Computed values

With r²SCAN + SOC, we obtain for holes in TcP3 (space group Pnma) (remark: The undoped crystal's own electrons and holes change the coefficient by 10 μV/K or more up to 10¹⁹ per cm³ at 600 K and up to 10²⁰ at 900 K, and the second set's often at heavier doping and lower temperature too. Those values, of which some even have their sign reversed, hang on the gap, and on giving electrons and holes the same relaxation time. r2SCAN usually makes a gap too narrow. HSE06 gives these bands a gap of 0.90 eV) a Seebeck coefficient at 900 K and a carrier concentration of 1e+18 cm⁻³ of -45 uV/K, a Seebeck coefficient at 900 K and a carrier concentration of 1e+19 cm⁻³ of 31 uV/K, a Seebeck coefficient at 900 K and a carrier concentration of 1e+20 cm⁻³ of 275 uV/K and a Seebeck coefficient at 900 K and a carrier concentration of 1e+21 cm⁻³ of 156 uV/K.
Calculations on p-type carriers in Al14Mg3O24 (space group No. 8) with HSE06 + SOC (remark: The holes are so heavy that they may hop rather than move in bands, which the calculation assumes) yield a Seebeck coefficient at 900 K and a carrier concentration of 1e+18 cm⁻³ of 756 uV/K, a Seebeck coefficient at 900 K and a carrier concentration of 1e+19 cm⁻³ of 558 uV/K, a Seebeck coefficient at 900 K and a carrier concentration of 1e+20 cm⁻³ of 358 uV/K and a Seebeck coefficient at 900 K and a carrier concentration of 1e+21 cm⁻³ of 150 uV/K.